DFT results

Crystal & Case & Functional & Remark & Initial-state chemical shift of the O 1s binding energy from its mean in the defect-free film [eV] & Initial-state O 1s core-level binding energy shift relative to the same atom in the defect-free structure [eV] \\
\hline
low-density a-InGaZnO$_4$ (ρ = 4.75 g/cm³) & O atom (bonded to 1 In, 1 Ga and 1 Zn; to 2 In, 1 Ga and 1 Zn without the defect; 3.29 Å from the defect) at an O vacancy (charge +2; the missing O was bonded to 2 In and 2 Zn; nearest metals Zn at 1.9 Å, Zn at 2.3 Å, In at 2.3 Å, In at 3.0 Å and Zn at 3.3 Å) & DFT (r2SCAN) & not checked against measurements; a learned potential made the glass; the structure isn't a minimum in HSE06; includes a lasting rearrangement of the glass; without the cell's charged background, about 0.2 eV higher per unit of positive charge; with the core hole its sign may differ & -0.51 & -0.74 \\